Calculated properties

When the B_i defect in Ta2AlC (P6_3/mmc, #194) (B takes a site of C and pushes that atom out, under 1 bar each of B2H6 and H2, if no compound forms) is calculated with RPBE on rescaled r2SCAN geometries (remark: not checked against measurements; the lowest interstitial has a host atom off its site, which may take a high barrier to reach; in the undisturbed crystal it would dissolve less, bind to vacancies more strongly and perhaps move faster), the log10 of the boron solubility (atoms per host atom) at 100 °C is -7.3.

When interstitial B in TiSi2 (Cmcm) (under 1 bar each of B2H6 and H2, if no compound forms) is calculated with r2SCAN+rVV10 on rescaled r2SCAN geometries (remark: not checked against measurements), the log10 of the boron solubility (atoms per host atom) at 100 °C is -25.1, the log10 of the boron solubility (atoms per host atom) at 400 °C is -11.9 and the log10 of the boron solubility (atoms per host atom) at 800 °C is -5.7.

When the B_i defect in iron (Fe) (Im-3m, #229) (ferromagnetic, under 1 bar each of B2H6 and H2, if no compound forms) is calculated with r2SCAN on rescaled RPBE geometries (remark: the same calculation in RPBE missed its lab check on heats of solution; this functional tends to overestimate metals' moments), the log10 of the boron solubility (atoms per host atom) at 100 °C is -3.1.